AlH$_3$(N(CH$_3$)$_3$) adsorbed on the Ir(111) surface by rev-vdW-DF2 (remark: this method missed its lab check on binding energies) => ΔG of adsorption at 200 °C and a pressure of 10 Pa, harmonic adsorbate model -3.14 eV, ΔG of adsorption at 300 °C and a pressure of 10 Pa, harmonic adsorbate model -2.87 eV, ΔG of adsorption at 400 °C and a pressure of 10 Pa, harmonic adsorbate model -2.61 eV